r2SCAN+rVV10 run on monoclinic calcium antimonide CaSb2 [No. 11] finished: mean Bader basin volume (Ca) = 14.8 Å³, mean Bader basin volume (Sb) = 35.6 Å³
r2SCAN run on Li2CeAgBi2 [P-3m1] finished: mean Bader basin volume (Li) = 3.8 Å³, mean Bader basin volume (Ce) = 24.2 Å³, mean Bader basin volume (Ag) = 24.9 Å³, mean Bader basin volume (Bi) = 43.8 Å³
r2SCAN+rVV10 run on K3NaU3S8 [R-3m] finished: mean Bader basin volume (K) = 21.7 Å³, mean Bader basin volume (Na) = 9.0 Å³, mean Bader basin volume (U) = 19.8 Å³, mean Bader basin volume (S) = 34.1 Å³
r2SCAN run on monoclinic intermetallic Y2GaAl2 [No. 12] finished: mean Bader basin volume (Y) = 17.9 Å³, mean Bader basin volume (Ga) = 28.9 Å³, mean Bader basin volume (Al) = 23.4 Å³
r2SCAN+rVV10 run on C12H6Cl4 [C2/c] finished: mean Bader basin volume (C) = 10.2 Å³, mean Bader basin volume (H) = 6.3 Å³, mean Bader basin volume (Cl) = 29.4 Å³
r2SCAN run on monoclinic Ag1 Al1 S1 Se1 [No. 9] finished: mean Bader basin volume (Ag) = 22.4 Å³, mean Bader basin volume (Al) = 5.7 Å³, mean Bader basin volume (Se) = 33.7 Å³, mean Bader basin volume (S) = 29.5 Å³
r2SCAN run on rhombohedral palladium gold arsenide Pd3AuAs8 [No. 148] finished: mean Bader basin volume (Pd) = 17.1 Å³, mean Bader basin volume (Au) = 20.3 Å³, mean Bader basin volume (As) = 19.1 Å³
r2SCAN run on orthorhombic iron aluminum boride Fe6AlB2 [No. 71] finished: mean Bader basin volume (Fe) = 11.6 Å³, mean Bader basin volume (Al) = 6.2 Å³, mean Bader basin volume (B) = 8.5 Å³
r2SCAN+U run on monoclinic Fe3 O14 P4 [No. 14] finished: mean Bader basin volume (Fe) = 8.3 Å³, mean Bader basin volume (P) = 2.8 Å³, mean Bader basin volume (O) = 14.6 Å³
r2SCAN run on tetragonal intermetallic Sc2HfGa9 [No. 123] finished: mean Bader basin volume (Sc) = 11.2 Å³, mean Bader basin volume (Hf) = 15.0 Å³, mean Bader basin volume (Ga) = 18.3 Å³
r2SCAN run on orthorhombic hafnium tantalum cobalt hydride HfTaCo2H6 [No. 38] finished: mean Bader basin volume (Hf) = 11.9 Å³, mean Bader basin volume (Ta) = 12.4 Å³, mean Bader basin volume (Co) = 11.4 Å³, mean Bader basin volume (H) = 4.3 Å³
r2SCAN run on orthorhombic intermetallic La2Pt [No. 62] finished: mean Bader basin volume (La) = 25.4 Å³, mean Bader basin volume (Pt) = 36.0 Å³